{"compound": "TiSn3S3Se5", "space_group": "#156", "method": "rSCAN", "remark": "doubtful: it includes the strain energy of another functional's geometry", "E_f [eV atom⁻¹]": -0.65}
{"compound": "Nb2Mo2Se5Te3", "space_group": "P3m1", "method": "r²SCAN+rVV10", "E_f [eV atom⁻¹]": -0.67}
{"compound": "Nb3Al5As", "space_group": "#5", "method": "PET-OMat-S (machine-learned potential)", "E_f [eV atom⁻¹]": -0.31}
{"compound": "TaMoCuPt", "space_group": "Pmmm", "method": "HSE06 hybrid DFT", "remark": "doubtful: it includes the strain energy of another functional's geometry", "E_f [eV atom⁻¹]": -0.18}